Relaxed structures from a DFT study of these cases:
- a regular C-C bond with added F near the interface of SiO2 on the polar faces of 4H-SiC (model 4)
- a regular C-C bond near the interface of SiO2 on the polar faces of 4H-SiC (model 4)

They can include metastable forms and reference structures, such as a clean host or a free molecule. Learned potentials proposed many of the starting structures, and made any amorphous part.

A periodic cell (C92FH8O62Si118, charge -3), relaxed in r2SCAN:
281
Lattice="11.0972 0 0 -0.4268 11.089 0 -0.2095 -0.4619 25.8273" pbc="T T T"
C 10.212 9.211 0.55
C 8.885 4.121 0.633
C 1.648 0.39 0.706
C 9.737 1.122 0.714
C 6.713 1.914 0.678
C 0.762 3.327 0.702
C 7.182 9.957 0.689
C 4.183 10.661 0.727
C 3.77 2.572 0.825
C 5.921 4.713 0.808
C 2.947 5.533 0.772
C -0.044 6.278 0.759
C 8.045 7.031 0.791
C 5.074 7.735 0.823
C 2.184 8.555 0.751
Si 6.32 0.145 1.263
Si 8.452 2.37 1.308
Si 10.595 4.568 1.349
Si 1.68 6.787 1.315
Si 9.77 7.519 1.321
Si 0.809 9.741 1.315
Si 8.92 10.459 1.271
Si 3.353 0.838 1.383
Si 0.35 1.605 1.351
Si 2.481 3.817 1.363
Si 7.627 5.302 1.378
Si 4.645 6.005 1.371
Si 6.773 8.239 1.398
Si 5.447 3.054 1.523
Si 3.84 8.968 1.514
C 6.347 0.129 3.19
C 0.364 1.604 3.228
C 8.474 2.349 3.21
C 10.604 4.555 3.231
C 1.663 6.788 3.22
C 9.768 7.529 3.22
C 0.8 9.725 3.207
C 8.914 10.462 3.176
C 3.355 0.845 3.263
C 5.482 3.06 3.349
C 2.494 3.812 3.251
C 7.627 5.291 3.258
C 4.652 6.018 3.263
C 6.779 8.258 3.27
C 3.814 8.988 3.343
Si 1.633 0.364 3.878
Si 9.751 1.094 3.853
Si 6.782 1.823 3.897
Si 3.759 2.573 3.92
Si 0.787 3.326 3.877
Si 8.905 4.061 3.876
Si 5.923 4.803 3.92
Si 2.928 5.538 3.877
Si -0.05 6.285 3.858
Si 8.058 7.022 3.887
Si 5.09 7.739 3.926
Si 2.076 8.499 3.881
Si 10.186 9.254 3.86
Si 7.205 9.992 3.852
Si 4.232 10.73 3.903
C 9.744 1.101 5.745
C -0.067 6.282 5.74
C 10.172 9.241 5.747
C 1.642 0.363 5.757
C 6.77 1.832 5.776
C 3.764 2.578 5.786
C 0.775 3.317 5.758
C 8.894 4.056 5.759
C 5.918 4.793 5.789
C 2.925 5.541 5.758
C 8.046 7.017 5.763
C 5.063 7.753 5.792
C 2.057 8.503 5.759
C 7.193 9.98 5.752
C 4.217 10.723 5.78
Si 8.045 0.607 6.403
Si 5.056 1.354 6.422
Si 2.058 2.089 6.401
Si 10.164 2.82 6.398
Si 7.192 3.555 6.418
Si 4.201 4.302 6.401
Si 1.207 5.048 6.373
Si 9.323 5.787 6.389
Si 6.338 6.519 6.407
Si 3.343 7.269 6.395
Si 0.345 8.006 6.392
Si 8.469 8.74 6.393
Si 5.488 9.482 6.413
Si 2.497 10.228 6.399
Si 10.601 10.965 6.379
C 11.019 -0.12 8.281
C 8.029 0.6 8.305
C 5.045 1.345 8.319
C 2.049 2.101 8.287
C 10.149 2.817 8.292
C 7.179 3.553 8.315
C 4.185 4.296 8.282
C 1.193 5.043 8.257
C 9.303 5.772 8.279
C 6.312 6.509 8.296
C 3.329 7.268 8.273
C 0.341 8.005 8.282
C 8.451 8.74 8.286
C 5.475 9.479 8.31
C 2.486 10.228 8.286
Si 1.641 0.381 8.912
Si 9.734 1.092 8.94
Si 3.758 2.58 8.936
Si 0.756 3.328 8.91
Si 8.887 4.055 8.941
Si 5.886 4.777 8.928
Si 2.905 5.536 8.883
Si -0.083 6.269 8.893
Si 8.019 7.006 8.9
Si 5.036 7.751 8.92
Si 2.056 8.504 8.902
Si 10.163 9.247 8.905
Si 7.186 9.97 8.944
Si 4.192 10.708 8.947
Si 6.754 1.831 8.954
C 2.909 5.54 10.732
C 1.662 0.4 10.788
C 9.739 1.089 10.845
C 3.754 2.593 10.825
C 0.74 3.338 10.78
C 8.89 4.064 10.844
C 5.881 4.764 10.817
C -0.076 6.274 10.766
C 8.015 7.003 10.77
C 5.042 7.749 10.809
C 2.064 8.512 10.773
C 10.179 9.26 10.785
C 7.202 9.968 10.846
C 4.211 10.698 10.85
C 6.766 1.826 10.853
Si 9.741 7.518 11.338
Si 0.361 1.621 11.416
Si 2.433 3.846 11.448
Si 7.577 5.278 11.43
Si 4.59 6.012 11.397
Si 1.638 6.773 11.367
Si 6.755 8.243 11.433
Si 0.803 9.77 11.391
Si 6.35 0.098 11.499
Si 3.378 0.877 11.463
Si 8.479 2.339 11.491
Si 5.452 3.03 11.479
Si 10.596 4.588 11.509
Si 3.755 8.962 11.479
Si 8.906 10.449 11.519
C 2.232 4.024 13.198
C 1.628 6.838 13.202
C 9.711 7.544 13.153
C 0.835 9.866 13.24
C 0.367 1.653 13.277
C 7.499 5.27 13.317
C 4.553 6 13.269
C 6.765 8.23 13.328
C 6.377 0.082 13.417
C 3.508 0.898 13.396
C 8.509 2.353 13.409
C 5.435 2.908 13.419
C 3.752 8.918 13.405
C 10.513 4.661 13.506
C 8.921 10.429 13.539
Si 2.811 5.56 13.833
Si 8.075 7.007 13.821
Si 1.705 0.476 13.889
Si 0.749 3.397 13.934
Si 5.753 4.736 13.915
Si -0.045 6.523 13.948
Si 5.07 7.672 13.909
Si 9.813 1.113 13.993
Si 6.843 1.804 14.032
C 4.145 2.206 14.021
Si 8.802 4.13 14.026
Si 1.871 8.489 13.987
Si 10.332 9.134 13.962
Si 4.233 10.613 13.976
H 3.365 2.954 14.069
Si 7.166 9.911 14.071
C 0.311 8.043 15.187
F 4.448 1.894 15.383
O 8.393 6.973 15.444
O 1.545 0.553 15.542
O 2.783 5.52 15.49
O 5.35 7.5 15.543
O 10.072 1.197 15.637
O 0.793 3.116 15.603
O 5.603 4.886 15.552
O 4.258 10.377 15.612
O 7.114 1.864 15.662
O 8.555 4.343 15.673
O 6.841 9.831 15.725
Si 0.468 1.617 16.154
H 0.298 8.11 16.267
Si 8.415 5.743 16.494
Si 5.573 6.208 16.506
Si 5.487 10.112 16.611
Si 2.886 5.493 17.08
Si 6.777 1.784 17.224
O 7.004 6.026 17.312
O 9.733 5.752 17.435
O 6.162 0.335 17.526
O 4.273 6.282 17.488
O 5.682 2.894 17.628
O 1.428 6.054 17.564
O 0.556 1.529 17.757
O 3.244 4.081 17.817
O 4.982 9.116 17.823
O 8.064 1.86 18.236
Si -0.046 6.208 18.227
Si 4.518 3.434 18.595
O -0.344 7.774 18.573
O -0.569 10.407 19.122
Si 0.264 0.907 19.204
Si 4.611 9.617 19.323
O 3.93 -0.292 19.413
O 3.809 2.265 19.42
O 0.023 5.269 19.573
Si -0.003 8.97 19.602
O 5.365 4.34 19.676
O 10.153 1.791 19.849
Si 8.528 1.942 19.79
O 1.598 9.012 19.757
O 1.622 0.96 20.09
Si 3.242 0.969 20.141
O 5.94 10.093 20.056
O 2.264 6.48 20.235
O 4.052 8.382 20.228
O 7.914 3.368 20.322
Si 2.543 8.031 20.631
O 8.022 0.768 20.805
Si 6.442 3.894 20.814
Si 1.084 5.479 20.756
O 8.231 9.249 20.923
O 10.58 8.525 21.077
Si 7.084 10.36 21.118
O 1.802 4.167 21.389
O 5.823 2.603 21.564
O 3.685 1.08 21.711
O 8.607 6.746 21.717
O 6.575 5.139 21.836
Si 9.165 8.265 21.792
O 0.407 6.204 22.035
O 2.154 8.223 22.208
Si 4.592 2.163 22.492
O 6.581 10.08 22.629
Si 7.509 6.101 22.732
O 3.791 3.51 22.908
Si 2.445 4.37 22.886
Si 1.404 7.038 23.045
O 2.623 5.949 23.289
O 6.64 7.372 23.337
O 9.196 8.575 23.392
Si 6.254 8.935 23.738
O 5.215 1.55 23.86
O 8.248 5.17 23.87
O 4.645 9.037 23.925
O 7.651 2.554 24.036
O 2.972 -0.342 24.131
O 0.996 1.429 24.1
O 10.124 3.25 24.078
O 1.474 3.917 24.063
O -0.011 10.057 24.067
O 0.324 7.468 24.17
Si 10.373 8.685 24.526
Si 8.656 3.727 24.581
Si 1.477 0.004 24.687
Si 0.474 2.842 24.694
Si 6.273 2.278 24.863
Si 3.47 9.623 24.868
O 7.051 9.427 25.051
O 5.738 3.837 25.206
O 2.46 8.321 25.163
H 9.527 0.67 25.441
H 2.774 5.082 25.51
H -0.261 5.802 25.493
H 7.796 6.575 25.528
H 3.625 2.121 25.559
H 4.808 7.278 25.558

A periodic cell (C92FH8O62Si118, charge -1), relaxed in r2SCAN:
281
Lattice="11.0972 0 0 -0.4268 11.089 0 -0.2095 -0.4619 25.8273" pbc="T T T"
C 8.882 4.118 0.64
C 10.21 9.212 0.552
C 1.644 0.391 0.708
C 9.735 1.12 0.716
C 6.708 1.913 0.681
C 0.759 3.327 0.708
C 7.175 9.957 0.69
C 4.179 10.663 0.739
C 3.766 2.572 0.826
C 5.918 4.712 0.806
C 2.944 5.531 0.775
C -0.046 6.277 0.759
C 8.043 7.029 0.786
C 5.07 7.733 0.825
C 2.182 8.558 0.763
Si 6.314 0.148 1.258
Si 0.348 1.605 1.345
Si 8.447 2.369 1.297
Si 10.591 4.567 1.341
Si 1.678 6.785 1.306
Si 9.767 7.518 1.309
Si 0.802 9.745 1.31
Si 8.918 10.456 1.262
Si 3.347 0.839 1.377
Si 2.477 3.815 1.356
Si 7.625 5.301 1.371
Si 4.642 6.003 1.364
Si 6.769 8.234 1.388
Si 5.443 3.053 1.515
Si 3.84 8.969 1.516
C 6.349 0.127 3.195
C 0.362 1.597 3.231
C 8.469 2.347 3.209
C 10.601 4.556 3.233
C 1.661 6.789 3.217
C 9.763 7.524 3.215
C 0.794 9.725 3.212
C 8.911 10.46 3.182
C 3.354 0.845 3.264
C 5.476 3.058 3.347
C 2.489 3.811 3.253
C 7.622 5.293 3.259
C 4.655 6.016 3.263
C 6.775 8.254 3.267
C 3.81 8.985 3.347
Si 9.749 1.102 3.844
Si -0.055 6.29 3.849
Si 1.641 0.362 3.87
Si 6.778 1.831 3.89
Si 3.759 2.572 3.915
Si 0.782 3.323 3.872
Si 8.901 4.061 3.874
Si 5.924 4.797 3.915
Si 2.931 5.541 3.868
Si 8.061 7.023 3.877
Si 5.085 7.741 3.919
Si 2.074 8.498 3.885
Si 10.183 9.238 3.853
Si 7.202 9.984 3.853
Si 4.229 10.726 3.9
C 9.75 1.101 5.739
C 2.929 5.543 5.75
C -0.06 6.284 5.737
C 10.183 9.244 5.742
C 7.2 9.984 5.749
C 1.645 0.366 5.754
C 6.778 1.836 5.776
C 3.774 2.577 5.783
C 0.784 3.32 5.752
C 8.901 4.056 5.757
C 5.923 4.797 5.785
C 8.054 7.019 5.761
C 5.075 7.753 5.786
C 2.07 8.505 5.761
C 4.223 10.725 5.777
Si 8.054 0.609 6.412
Si 5.068 1.353 6.426
Si 2.066 2.096 6.404
Si 10.176 2.823 6.396
Si 7.202 3.562 6.417
Si 4.207 4.306 6.401
Si 1.216 5.048 6.378
Si 9.332 5.782 6.389
Si 6.346 6.52 6.417
Si 3.356 7.269 6.394
Si 0.362 8.009 6.389
Si 8.477 8.748 6.39
Si 5.499 9.487 6.413
Si 2.508 10.231 6.399
Si 10.609 10.968 6.39
C -0.054 -0.113 8.282
C 8.053 0.609 8.307
C 5.069 1.351 8.318
C 2.071 2.107 8.284
C 10.171 2.821 8.287
C 7.201 3.561 8.31
C 4.209 4.303 8.276
C 1.216 5.048 8.254
C 9.326 5.78 8.275
C 6.334 6.516 8.298
C 3.355 7.273 8.269
C 0.362 8.011 8.277
C 8.476 8.746 8.281
C 5.499 9.487 8.309
C 2.511 10.237 8.284
Si 1.663 0.39 8.914
Si 9.755 1.099 8.946
Si 3.779 2.588 8.934
Si 0.777 3.334 8.914
Si 8.91 4.06 8.941
Si 5.907 4.783 8.931
Si 2.928 5.539 8.883
Si -0.06 6.271 8.893
Si 8.041 7.011 8.902
Si 5.057 7.759 8.926
Si 2.079 8.508 8.898
Si 10.184 9.254 8.905
Si 7.21 9.976 8.944
Si 6.776 1.841 8.96
Si 4.215 10.713 8.955
C 2.93 5.539 10.724
C 1.679 0.407 10.785
C 9.754 1.092 10.846
C 3.771 2.597 10.809
C 0.759 3.339 10.776
C 8.909 4.069 10.838
C 5.897 4.769 10.814
C -0.059 6.275 10.759
C 8.034 7.007 10.766
C 5.057 7.756 10.812
C 2.077 8.512 10.765
C 10.194 9.262 10.78
C 7.218 9.972 10.84
C 6.779 1.839 10.856
C 4.219 10.706 10.859
Si 9.759 7.518 11.339
Si 0.378 1.626 11.422
Si 7.595 5.28 11.432
Si 4.606 6.013 11.403
Si 1.659 6.767 11.358
Si 6.774 8.244 11.435
Si 0.821 9.776 11.383
Si 6.367 0.106 11.494
Si 3.388 0.9 11.48
Si 8.496 2.348 11.492
Si 5.452 3.041 11.492
Si 2.456 3.842 11.452
Si 10.618 4.589 11.511
Si 3.76 8.963 11.477
Si 8.922 10.449 11.519
C 2.293 3.979 13.195
C 1.655 6.816 13.186
C 9.732 7.541 13.153
C 0.857 9.864 13.228
C 0.386 1.645 13.277
C 7.523 5.269 13.312
C 4.574 5.994 13.27
C 6.777 8.229 13.324
C 6.391 0.085 13.397
C 3.505 0.916 13.415
C 8.537 2.356 13.407
C 5.439 2.929 13.428
C 3.749 8.906 13.432
C 10.549 4.657 13.506
C 8.938 10.423 13.541
Si 2.841 5.521 13.84
Si 8.091 7.005 13.823
Si 1.715 0.479 13.906
Si 0.8 3.384 13.942
Si 5.774 4.738 13.928
Si -0.016 6.512 13.931
Si 5.086 7.659 13.921
Si 1.884 8.473 13.944
Si 10.356 9.133 13.944
Si 9.834 1.111 13.999
Si 6.87 1.82 14.01
Si 8.832 4.135 14.031
Si 4.237 10.611 13.967
Si 7.174 9.91 14.068
C 4.313 2.07 14.182
H 4.877 1.515 14.94
F 3.54 2.806 15.073
C 0.366 8.048 15.169
O 8.421 6.973 15.439
O 2.78 5.559 15.491
O 5.362 7.504 15.549
O 1.535 0.537 15.551
O 10.071 1.188 15.64
O 7.051 1.871 15.649
O 0.776 3.111 15.605
O 5.633 4.898 15.556
O 4.277 10.483 15.614
O 8.564 4.343 15.668
O 6.833 9.825 15.71
Si 0.466 1.614 16.17
H 0.34 8.105 16.251
Si 8.43 5.744 16.498
Si 5.587 6.213 16.52
Si 5.498 10.126 16.619
Si 2.885 5.506 17.085
Si 6.764 1.799 17.23
O 7.024 6.037 17.314
O 9.755 5.747 17.419
O 6.235 0.32 17.548
O 4.284 6.281 17.49
O 5.574 2.835 17.561
O 1.433 6.082 17.564
O 0.554 1.522 17.767
O 3.216 4.099 17.836
O 4.947 9.132 17.805
O 8.036 1.954 18.24
Si -0.04 6.213 18.233
Si 4.486 3.424 18.592
O -0.356 7.775 18.574
O 10.508 10.405 19.127
Si 0.25 0.902 19.215
Si 4.592 9.616 19.321
O 3.927 -0.277 19.412
O 3.774 2.283 19.45
O 5.397 4.311 19.636
O 0.02 5.262 19.57
Si -0.018 8.97 19.606
O 10.137 1.79 19.846
Si 8.517 1.963 19.798
O 1.584 9.016 19.76
O 1.604 0.949 20.107
O 5.931 10.062 20.055
Si 3.223 0.969 20.154
O 2.249 6.478 20.247
O 4.032 8.379 20.219
O 7.924 3.38 20.371
Si 2.527 8.032 20.631
O 7.989 0.77 20.78
Si 6.437 3.895 20.818
Si 1.072 5.47 20.759
O 8.228 9.259 20.934
O 10.572 8.515 21.082
Si 7.07 10.36 21.112
O 1.793 4.163 21.401
O 5.808 2.611 21.571
O 3.671 1.073 21.725
O 8.588 6.746 21.721
O 6.543 5.148 21.84
Si 9.154 8.262 21.791
O 0.388 6.191 22.041
O 2.14 8.223 22.212
Si 4.578 2.163 22.494
O 6.572 10.083 22.633
Si 7.489 6.101 22.73
O 3.78 3.506 22.93
Si 2.44 4.372 22.891
Si 1.389 7.031 23.034
O 2.612 5.953 23.298
O 6.635 7.374 23.36
O 9.188 8.566 23.399
Si 6.252 8.94 23.74
O 5.206 1.547 23.866
O 8.227 5.167 23.876
O 4.643 9.032 23.95
O 7.653 2.544 24.046
O 2.97 -0.345 24.14
O 0.995 1.433 24.107
O 10.121 3.255 24.089
O 1.474 3.927 24.083
O -0.02 10.063 24.073
O 0.331 7.471 24.181
Si 10.371 8.683 24.515
Si 8.649 3.729 24.575
Si 1.473 0.005 24.681
Si 0.472 2.847 24.691
Si 6.267 2.274 24.855
Si 3.468 9.625 24.876
O 7.046 9.44 25.063
O 5.737 3.835 25.213
O 2.455 8.328 25.199
H 9.533 0.666 25.444
H 2.772 5.079 25.513
H -0.259 5.798 25.491
H 7.792 6.57 25.523
H 3.622 2.121 25.56
H 4.803 7.278 25.56

A periodic cell (C92FH8O62Si118, net moment 1 μB), relaxed in r2SCAN:
281
Lattice="11.0972 0 0 -0.4268 11.089 0 -0.2095 -0.4619 25.8273" pbc="T T T"
C 8.882 4.119 0.642
C 10.21 9.213 0.554
C 1.643 0.391 0.709
C 9.735 1.121 0.718
C 6.709 1.914 0.684
C 0.759 3.327 0.71
C 7.175 9.959 0.688
C 4.179 10.664 0.741
C 3.767 2.573 0.828
C 5.919 4.713 0.808
C 2.944 5.532 0.777
C -0.046 6.277 0.761
C 8.043 7.03 0.788
C 5.07 7.735 0.826
C 2.181 8.559 0.764
Si 6.314 0.149 1.256
Si 0.349 1.606 1.343
Si 8.448 2.37 1.296
Si 10.591 4.567 1.34
Si 1.678 6.787 1.304
Si 9.767 7.519 1.308
Si 0.802 9.746 1.309
Si 8.918 10.457 1.258
Si 3.347 0.84 1.375
Si 2.477 3.816 1.354
Si 7.625 5.302 1.37
Si 4.643 6.005 1.361
Si 6.769 8.236 1.385
Si 5.443 3.054 1.514
Si 3.841 8.97 1.514
C 6.349 0.128 3.197
C 0.362 1.598 3.233
C 8.469 2.348 3.211
C 10.601 4.557 3.235
C 1.662 6.79 3.219
C 9.763 7.525 3.217
C 0.794 9.726 3.214
C 8.911 10.461 3.183
C 3.354 0.846 3.266
C 5.476 3.059 3.349
C 2.489 3.812 3.255
C 7.623 5.294 3.261
C 4.655 6.017 3.264
C 6.776 8.256 3.267
C 3.81 8.986 3.349
Si 9.749 1.103 3.84
Si -0.055 6.292 3.845
Si 10.183 9.239 3.849
Si 7.202 9.985 3.849
Si 1.641 0.363 3.866
Si 6.779 1.832 3.887
Si 3.759 2.573 3.912
Si 0.782 3.324 3.868
Si 8.901 4.062 3.871
Si 5.924 4.798 3.911
Si 2.931 5.542 3.864
Si 8.061 7.024 3.873
Si 5.086 7.742 3.915
Si 2.075 8.5 3.881
Si 4.229 10.727 3.897
C 9.75 1.102 5.741
C -0.06 6.286 5.738
C 10.183 9.245 5.743
C 7.201 9.985 5.75
C 1.645 0.368 5.756
C 6.778 1.837 5.779
C 3.774 2.578 5.787
C 0.784 3.321 5.754
C 8.901 4.057 5.759
C 5.923 4.799 5.786
C 2.929 5.544 5.752
C 8.054 7.02 5.762
C 5.075 7.755 5.787
C 2.071 8.506 5.763
C 4.224 10.726 5.78
Si 8.055 0.609 6.407
Si 5.068 1.355 6.423
Si 2.066 2.097 6.399
Si 10.176 2.824 6.391
Si 7.202 3.563 6.412
Si 4.208 4.308 6.395
Si 1.216 5.05 6.371
Si 9.332 5.783 6.383
Si 6.347 6.521 6.412
Si 3.357 7.271 6.388
Si 0.363 8.011 6.383
Si 8.477 8.75 6.385
Si 5.5 9.488 6.408
Si 2.508 10.233 6.394
Si 10.608 10.969 6.385
C -0.054 -0.112 8.283
C 8.053 0.609 8.307
C 5.067 1.353 8.325
C 2.07 2.109 8.288
C 10.172 2.822 8.29
C 7.201 3.562 8.31
C 4.209 4.305 8.279
C 1.216 5.051 8.255
C 9.326 5.781 8.275
C 6.334 6.518 8.299
C 3.356 7.275 8.272
C 0.363 8.013 8.277
C 8.476 8.747 8.282
C 5.5 9.488 8.31
C 2.512 10.238 8.286
Si 1.661 0.388 8.907
Si 9.755 1.098 8.94
Si 3.778 2.591 8.925
Si 0.775 3.337 8.902
Si 8.908 4.061 8.932
Si 5.909 4.786 8.923
Si 2.927 5.543 8.87
Si -0.062 6.275 8.883
Si 8.041 7.013 8.896
Si 5.059 7.76 8.921
Si 2.079 8.51 8.891
Si 10.184 9.255 8.899
Si 7.21 9.977 8.939
Si 4.216 10.712 8.949
Si 6.778 1.841 8.953
C 2.927 5.543 10.726
C 1.678 0.407 10.786
C 9.757 1.093 10.848
C 3.772 2.597 10.824
C 0.757 3.347 10.783
C 8.906 4.067 10.836
C 5.898 4.771 10.814
C -0.061 6.279 10.756
C 8.034 7.008 10.765
C 5.057 7.755 10.815
C 2.079 8.514 10.766
C 10.195 9.263 10.78
C 7.218 9.972 10.841
C 6.781 1.837 10.854
C 4.221 10.704 10.858
Si 1.653 6.776 11.345
Si 9.756 7.521 11.334
Si 0.377 1.621 11.42
Si 2.464 3.841 11.387
Si 7.596 5.283 11.427
Si 4.613 6.016 11.401
Si 6.776 8.244 11.433
Si 0.819 9.775 11.379
Si 6.369 0.105 11.492
Si 3.389 0.886 11.474
Si 8.497 2.344 11.489
Si 5.468 3.042 11.486
Si 10.602 4.596 11.49
Si 3.763 8.963 11.476
Si 8.922 10.447 11.516
C 2.241 4.033 13.192
C 1.655 6.796 13.181
C 9.737 7.537 13.151
C 0.861 9.855 13.228
C 0.391 1.639 13.282
C 7.532 5.266 13.311
C 4.585 5.988 13.275
C 6.782 8.226 13.325
C 6.392 0.083 13.398
C 3.508 0.917 13.406
C 8.541 2.35 13.41
C 5.442 2.925 13.418
C 3.752 8.904 13.44
C 10.56 4.658 13.495
C 8.94 10.416 13.543
Si 8.097 7.004 13.828
Si 1.721 0.465 13.914
Si 5.793 4.734 13.937
Si 2.87 5.586 13.882
Si -0.02 6.514 13.937
Si 5.1 7.662 13.93
Si 1.891 8.47 13.945
Si 10.357 9.129 13.945
Si 9.831 1.097 14.006
Si 6.873 1.812 14.017
Si 0.736 3.358 13.977
Si 8.831 4.126 14.03
Si 4.245 10.613 13.974
C 4.294 2.092 14.147
Si 7.174 9.907 14.074
F 3.438 2.915 14.895
H 4.789 1.601 14.991
C 0.373 8.04 15.168
O 8.434 6.966 15.439
O 2.79 5.555 15.51
O 1.546 0.536 15.555
O 10.076 1.173 15.643
O 7.039 1.873 15.65
O 0.769 3.097 15.619
O 5.636 4.888 15.561
O 5.372 7.49 15.552
O 4.282 10.509 15.618
O 8.578 4.339 15.662
O 6.825 9.818 15.709
Si 0.465 1.591 16.193
H 0.352 8.097 16.25
Si 8.446 5.738 16.503
Si 5.599 6.203 16.532
Si 5.497 10.131 16.63
Si 2.892 5.511 17.118
Si 6.763 1.803 17.24
O 7.038 6.025 17.313
O 9.776 5.736 17.41
O 5.552 2.821 17.548
O 4.296 6.281 17.499
O 6.254 0.317 17.556
O 1.438 6.089 17.566
O 0.559 1.509 17.781
O 3.219 4.095 17.84
O 4.933 9.134 17.799
O 8.035 1.979 18.238
Si -0.036 6.211 18.248
Si 4.485 3.412 18.605
O -0.361 7.772 18.573
O 10.505 10.397 19.131
Si 0.248 0.89 19.236
Si 4.59 9.606 19.327
O 3.933 -0.282 19.422
O 3.762 2.275 19.453
O 5.406 4.3 19.631
O 0.024 5.253 19.573
Si -0.019 8.962 19.614
O 10.133 1.785 19.848
Si 8.514 1.967 19.803
O 1.584 9.007 19.756
O 5.942 10.034 20.043
O 1.603 0.936 20.121
Si 3.223 0.96 20.168
O 2.244 6.47 20.245
O 4.029 8.365 20.214
O 7.928 3.383 20.379
Si 2.524 8.024 20.633
O 7.974 0.768 20.766
Si 6.439 3.893 20.827
Si 1.072 5.461 20.77
O 8.243 9.268 20.937
O 10.575 8.501 21.086
Si 7.071 10.354 21.108
O 1.796 4.155 21.406
O 5.807 2.605 21.57
O 3.674 1.068 21.734
O 8.58 6.747 21.718
O 6.537 5.148 21.843
Si 9.154 8.258 21.796
O 0.387 6.184 22.047
O 2.138 8.218 22.212
Si 4.581 2.159 22.5
O 6.567 10.081 22.627
Si 7.484 6.102 22.733
O 3.787 3.505 22.933
Si 2.445 4.369 22.897
Si 1.389 7.026 23.039
O 2.615 5.951 23.299
O 6.632 7.375 23.363
O 9.188 8.559 23.403
Si 6.25 8.941 23.739
O 5.21 1.544 23.871
O 8.225 5.169 23.877
O 7.656 2.545 24.047
O 4.642 9.033 23.95
O 2.969 -0.342 24.142
O 0.989 1.432 24.108
O 10.123 3.263 24.09
O 1.481 3.924 24.09
O -0.02 10.06 24.074
O 0.332 7.468 24.186
Si 10.373 8.68 24.516
Si 8.65 3.732 24.573
Si 1.471 0.005 24.68
Si 0.472 2.848 24.691
Si 6.27 2.275 24.856
Si 3.467 9.627 24.875
O 7.044 9.445 25.061
O 5.739 3.835 25.215
O 2.455 8.329 25.201
H 9.533 0.668 25.445
H 2.772 5.08 25.514
H -0.259 5.799 25.493
H 7.793 6.57 25.524
H 3.622 2.122 25.561
H 4.802 7.28 25.561
